Computed values

[RPBE//rev-vdW-DF2] the reaction Al(CH3)2* + RhCl(CO)2* → Al(CH3)2Cl* + Rh(CO)2* on Rh(211) (remark: further bonds break past the saddle): activation barrier from the separately adsorbed reactants = 0.35 eV
[r2SCAN+rVV10//rev-vdW-DF2] the reaction TiI4* + Al* → TiI3* + AlI* on Al-terminated γ-TiAl(110) precovered with 17.5 Al per nm², 1.37 nm² cell (remark: the same calculation in rev-vdW-DF2 missed its lab check on clean surfaces' barriers; the energy of spin polarization is rev-vdW-DF2's; an adsorbed state may be short-lived; it may split as it lands; the slab's lower magnetic state isn't used): activation barrier from the separately adsorbed reactants = 0.22 eV
[optB88-vdW//rev-vdW-DF2] cod* + O* → cyclo[CCH2CH2CHCHCH2CH2CH]* + OH* step on an Ir(100) slab, cod: 1,5-cyclooctadiene (remark: the same calculation in rev-vdW-DF2 missed its lab check): activation barrier from the separately adsorbed reactants = 0.81 eV
[r2SCAN+rVV10//rev-vdW-DF2] the reaction ZrCl4* + H* → ZrCl3* + HCl* on Al-terminated D023-ZrAl3(110) (remark: the same calculation in rev-vdW-DF2 missed its lab check): activation barrier from the separately adsorbed reactants = 2.69 eV